{"formula": "Cu11Au7Si2 (10-1) surface", "sg": "P1", "xc": "r²SCAN", "surface energy σ [J/m2]": 1.2}
{"formula": "Zr2N (311) surface", "sg": "Fd-3m", "xc": "r²SCAN", "surface energy σ [J/m2]": 2.0}
{"formula": "Si2C2H (0001) surface", "sg": "P3m1", "xc": "r²SCAN+rVV10", "surface energy σ [J/m2]": 0.2}
{"formula": "Ho2ScHfRe6Os2 (0001) surface", "sg": "P3m1", "xc": "r²SCAN", "surface energy σ [J/m2]": 2.4}